tetragonal Bi2K2O2SSe (P4mm) was studied in rVV10 (remark: without LO-TO splitting), where its top zone-centre optical mode equals 393 cm^-1.
Within DFT-PBEsol, trigonal CdScNaF6 (P3) (remark: without LO-TO splitting) is found to have a top zone-centre optical mode of 459 cm^-1.
cubic WYF6 (Fm-3m) was studied in DFT-r2SCAN (remark: without LO-TO splitting), where its top zone-centre optical mode equals 605 cm^-1.
Within DFT-r2SCAN, MnIn (P4/mmm) (remark: doubtful; without LO-TO splitting) is found to have a top zone-centre optical mode of 192 cm^-1.
rhombohedral Ga5In2Sb7 (R3m) was studied in DFT-r2SCAN (remark: without LO-TO splitting), where its top zone-centre optical mode equals 220 cm^-1.
Zn2Ge2P3Sb (C2) (-3.6% uniaxial strain along [010]) was studied in PET-MAD-S 1.6 (machine-learned potential) (remark: without LO-TO splitting), where its top zone-centre optical mode equals 361 cm^-1.
Within DFT-PBEsol, cubic GaAlY6N2 (Fm-3m) (remark: without LO-TO splitting) is found to have a top zone-centre optical mode of 445 cm^-1.
Within MACE-MPA-0+D3(BJ) (machine-learned potential), triclinic GaCl2I (P-1) (remark: without LO-TO splitting) is found to have a top zone-centre optical mode of 389 cm^-1.